Calculated properties

formula	symmetry	system	method	remark	min. optical phonon freq. at Γ (imag. as negative) [cm-1]
cubic perovskite BaMoO3	Pm-3m	at 6 GPa	DFT (r2SCAN)	-	154.3
GeSi3	C2	(001) biaxial strain, ε = -4.5%	Tersoff (force field)	-	145.8
BaCd3S4	Pm-3m	-	MACE-MPA-0 (machine-learned potential)	-	-73.44
TlAlNP	R3m	-	PET-OMAD-S (machine-learned potential)	-	-93.57
alpha-OSn	-	-	DFT (LDA)	-	119.0
MoPt	P-6m2	-3% biaxial strain in the (0001) plane	DFT-PBEsol	doubtful: differences from other cells or methods may come from unequal k-meshes, smearings or other settings	146.5
IrRu3Si4	Pm	-	PET-OMat-S (machine-learned potential)	-	106.5
PtNiGeSi	P21	-	PET-OMat-S (machine-learned potential)	-	56.45
γ-AlTi	P4/mmm	-2% [100] uniaxial strain	MACE-MPA-0 (machine-learned potential)	-	223.7
MgZn3Se4	Pm-3m	-	DFT-PBE	-	57.41
GeMgN2	R3m	(0001) biaxial strain, ε = +0.75%	DFT-PBEsol	-	153.3
Al8C3Si3	Cm	-	MACE-MPA-0 (machine-learned potential)	-	84.19